Computed values

Within DFT (PBE), the hexagonal LiZrTa(10-10) surface in P6_3/mmc (film thickness 16.5 Å) is found to have a vacuum work function of 3.39 eV.
A slab model of the (100) surface of ordered W0.4Mo0.6 (slab thickness ca. 13 Å, Miller indices {211} in the underlying cubic lattice, Nb substitution at the outermost Mo positions) was studied in DFT (PBEsol), where its vacuum work function equals 3.75 eV.
Within PBE+rVV10L, a 2D sheet of rhombohedral HgSiCSe in R3m (1 monolayer) is found to have a vacuum work function of 4.08 eV.
Within r2SCAN meta-GGA, the orthorhombic WSiGe(010) surface in Pmmn (film thickness 8.1 Å) is found to have a vacuum work function of 4.54 eV.
Within r2SCAN meta-GGA, the (0001) face of tistarite (titanium(III) oxide) (film thickness 9.3 Å) is found to have a vacuum work function of 3.36 eV. Experiment gives Ti2O3 (R-3c) a work function of 3.9 eV (single crystal, (10-12) face, UHV cleaved).
Within DFT (PBEsol), a slab model of the (110) surface of scandium nitride (ca. 10 Å thick, outermost scandium exchanged for titanium) is found to have a vacuum work function of 3.68 eV.
the tetragonal Na2Au(101) surface in I4/mcm (film thickness 6.5 Å) was studied in DFT-LDA, where its vacuum work function equals 2.87 eV.
the monoclinic ordered RuGe0.5Si0.5(100) surface in P2_1 (film thickness 9.5 Å) was studied in HSE06 hybrid DFT, where its vacuum work function equals 4.68 eV.
A 2D sheet of rhombohedral B2CTe in R3m (3L) was studied in DFT-LDA (remark: doubtful), where its vacuum work function equals 4.58 eV.
the cubic actinium dihydride(111) surface in Fm-3m (film thickness 13.5 Å) was studied in r2SCAN+rVV10, where its vacuum work function equals 2.29 eV.
Within DFT (PBE), a slab model of the (001) surface of lanthanum monotelluride (approximately 10 Å thick) is found to have a vacuum work function of 2.72 eV.
Within DFT (PBE), the trigonal TiNi2Al3(10-10) surface in P-3m1 (film thickness 9.7 Å) is found to have a vacuum work function of 4.09 eV.
Within r2SCAN meta-GGA, the trigonal titanium aluminide(10-10) surface in P-3m1 (film thickness 7.7 Å) is found to have a vacuum work function of 3.98 eV.
Within DFT (PBEsol), the (100) surface of ZrTiGe2Si2 in C2 (4.4 Å film) is found to have a vacuum work function of 4.16 eV.
A slab model of the (111) surface of PtNi3 (ca. 8 Å thick, outermost platinum exchanged for iron) was studied in DFT (PBEsol), where its vacuum work function equals 5.13 eV.
Within DFT-LDA, the monoclinic AuInSn(001) surface in C2/m (film thickness 11.6 Å) is found to have a vacuum work function of 4.37 eV.
A slab model of the (001) surface of PtGa (approximately 8 Å thick) was studied in r2SCAN meta-GGA, where its vacuum work function equals 4.70 eV.
Within DFT (PBEsol), the (100) surface of PtNiGe in Pmmn (9.8 Å film) is found to have a vacuum work function of 4.84 eV.
the tetragonal AgCuSn(100) surface in I4/mmm (film thickness 6.2 Å) was studied in DFT-LDA (remark: doubtful: the cells may differ in a second way, such as a distortion that only some of them made, so their differences needn't come from the stated change), where its vacuum work function equals 4.51 eV.
Within DFT-LDA, the monoclinic Y2Sc2InN5(100) surface in C2/m (film thickness 14.3 Å) is found to have a vacuum work function of 3.62 eV.
Within DFT-LDA, the hexagonal La3Sc(0001) surface in P6_3/mmc (film thickness 11.3 Å) is found to have a vacuum work function of 3.59 eV.
A 2D sheet of trigonal AgSb2AlSe5 in P3m1 (2L) was studied in rev-vdW-DF2 (remark: doubtful), where its vacuum work function equals 4.14 eV.
the tetragonal TaVN(100) surface in P4/nmm (film thickness 4.6 Å) was studied in DFT (PBEsol), where its vacuum work function equals 3.98 eV.
Within DFT (PBE), a (111) film of YIn3 (about 10 Å thick, with Al for the outermost In) is found to have a vacuum work function of 3.81 eV.